{"compound": "Ti3Si2", "space_group": "P63mc, hexagonal", "method": "LDA", "modulus of elasticity in shear [GPa]": 98, "Young's modulus [GPa]": 244}
{"compound": "Mg2C3 (dimagnesium tricarbide)", "space_group": "C2/m, monoclinic", "method": "r2SCAN", "modulus of elasticity in shear [GPa]": 69, "Young's modulus [GPa]": 172}
{"compound": "ThCu2Zn9", "space_group": "I41/amd", "method": "r2SCAN", "modulus of elasticity in shear [GPa]": 73, "Young's modulus [GPa]": 179}
{"compound": "Zr6Tb6N11", "space_group": "Cm, monoclinic", "method": "r2SCAN", "modulus of elasticity in shear [GPa]": 136, "Young's modulus [GPa]": 331}
{"compound": "Mn2RuAg", "space_group": "P4/nmm", "method": "r2SCAN", "modulus of elasticity in shear [GPa]": 46, "Young's modulus [GPa]": 123}
{"compound": "CuLiO2", "space_group": "P21/c, monoclinic", "method": "r2SCAN+U+rVV10", "modulus of elasticity in shear [GPa]": 65, "Young's modulus [GPa]": 159}
{"compound": "MoVZr4C2N2", "space_group": "Pmma, orthorhombic", "method": "r2SCAN", "modulus of elasticity in shear [GPa]": 155, "Young's modulus [GPa]": 383}
{"compound": "Pt3Te8", "space_group": "P-3m1, trigonal", "method": "r2SCAN", "modulus of elasticity in shear [GPa]": 21, "Young's modulus [GPa]": 55}
{"compound": "Co3Mn5B32", "space_group": "P2/m, monoclinic", "method": "r2SCAN", "modulus of elasticity in shear [GPa]": 220, "Young's modulus [GPa]": 521}
{"compound": "Tc2WSi", "space_group": "Fm-3m, cubic", "method": "r2SCAN", "modulus of elasticity in shear [GPa]": 125, "Young's modulus [GPa]": 329}
{"compound": "Os2LaLi2O7", "space_group": "Cmc21, orthorhombic", "method": "r2SCAN", "modulus of elasticity in shear [GPa]": 64, "Young's modulus [GPa]": 166}
{"compound": "IrScCa", "space_group": "P4/nmm, tetragonal", "method": "r2SCAN", "modulus of elasticity in shear [GPa]": 27, "Young's modulus [GPa]": 71}